Computed values

Task: estimate the ωB97M-V/SMD//B3LYP-D4 with no outer waters result for [Zn(C₁₀H₁₃N₂O₈)]⁻ dissolved in water (distorted octahedral, singlet, ligand bound by 2 amine N and 4 carboxyl O, protonated at carboxyl O; ligand, in any protonation state: ethylenediaminetetraacetate).
Answer: HOMO energy level (E_HOMO) -9.147 eV, LUMO energy level (E_LUMO, potentially a diffuse state) 0.780 eV, implicit solvation energy -379.6 kJ mol⁻¹ and total dipole moment (COM origin) 24.43 D

Task: estimate the ωB97M-V/SMD//B3LYP-D4 with no outer waters result for the [Cu(NH₃)₅(H₂O)]³⁺ complex in water (octahedral, triplet).
Answer: HOMO energy level (E_HOMO) -10.940 eV, LUMO energy level (E_LUMO, potentially a diffuse state) -2.828 eV, implicit solvation energy -1848.3 kJ mol⁻¹ and total dipole moment (COM origin) 2.49 D